Calculated properties

r²SCAN predicts that H interstitial at the Lomer dislocation in Si (space group #227) (Burgers vector 1/2⟨110⟩, line along ⟨110⟩, glide plane (001), core structure: 5/7 ring, one defect per 15.4 Å of line) (remark: this method missed its lab check; the crystal between the cell's cores is strongly sheared) has a binding energy to the dislocation (positive = attractive) at a Fermi level 0.21 eV above the VBM of 0.66 eV and a binding energy to the dislocation (positive = attractive) at a Fermi level 0.54 eV above the VBM of 0.99 eV.